According to PBEsol, Ag2Cu2Al [R3m] (+3.6% uniaxial strain along [0001]) has a unit-cell parameter a of 2.757 Å, a unit-cell edge length c of 33.21 Å, a volumetric mass density of 8.430 g/cc, a mean nearest-neighbour distance of 2.626 Å, a minimum distance from Al to its nearest neighbors of 2.579 Å and a distance from Al to its farthest first-shell neighbor of 2.832 Å.

According to HSE06@PBE, Rb2Zn3N2Te [P6/mmm] has a calculated E_gap of 1.46 eV.

According to MACE-MPA-0 (machine-learned potential), NbVNi6 [C2/m] (+1% uniaxial strain along [001]) has a cell volume per atom of 12.0 Å^3/atom.

According to HSE06@PBE, Na2CaOF2 [P4/mmm] has a calculated minimum direct band gap of 3.793 eV.

At the PET-OMat-S (machine-learned potential) level, ZrWO2 [P-6] shows a cell volume per atom of 12.7 Å^3/atom.

According to PET-OMat-S (machine-learned potential), Ir3ZnN [Pm-3m] has a ΔEf of 0.48 eV per atom.

According to GW (G0W0 from PBE), ordered Ge0.5Si0.5O2 [Cmmm] (+2% uniaxial strain along [001], other dimensions held) has a calculated E_gap of 4.92 eV.

According to PBE, ordered In0.5Al0.5Sb [P3m1] has a volumetric mass density of 4.820 g/cc, a mean nearest-neighbour distance of 2.743 Å, a unit-cell parameter a of 4.531 Å, a unit-cell edge length c of 7.466 Å and a mean distance between the antimony site and the 4 closest atoms of 2.785 Å.

At the LDA level, a free-standing 2D crystal of ordered Sn0.5Ge0.5Se2 (+2.4% biaxial strain in its plane) shows a calculated E_gap of 0.28 eV.

At the PBE level, InGaPSb [P3m1] (+2% biaxial strain in the (0001) plane, other dimensions held) shows a D(E) averaged from about 0.2 eV below to about 0.2 eV above EF of 0.150 states/eV per atom, a total energy per atom referenced to zero strain of 7.282 meV/atom, an average in-plane stress (tensile positive) of 1.949 GPa and a ⟨vF⟩ of 3.065 10⁵ m/s.

At the rigid-ion Morse (force field) level, Sn2GeSiO8 [Pmmm] shows a cell volume per atom of 10.4 Å^3/atom.

At the PET-MAD-S 1.6 (machine-learned potential) level, CdN2 [I4/mmm] shows a lowest optical-branch frequency at the BZ center (negative for an imaginary mode) of -39.25 1/cm.

At the Tersoff (force field) level, B3 ZnO shows a polycrystalline shear modulus in the Voigt-Reuss-Hill approximation of 47.04 GPa, a VRH Young's modulus of 127.4 GPa and an energy relative to wurtzite of 0.00 meV/atom. Experimentally, ZnO (P63mc) has a Young's modulus of 120 GPa (303 K). Experimentally, ZnO (zincite, P63mc) has a shear modulus of 46.8 GPa (298 K, isotropic average).

At the BLYP+D3 level, Na2CuP [Cmcm] shows a reciprocal of the direction-averaged inverse hole effective mass of 0.610 m₀.

According to SCAN, KBiTiO4 [P4/nmm] (remark: doubtful: it includes the strain energy of another functional's geometry) has a ΔEf of -2.31 eV per atom.

According to r2SCAN+rVV10, Sc2O3 [Pna21] has a ΔEf of -3.83 eV per atom. As measured, Sc2O3 (Mn2O3 type, Ia-3) has a formation enthalpy of -1908.6 kJ/mol (298 K).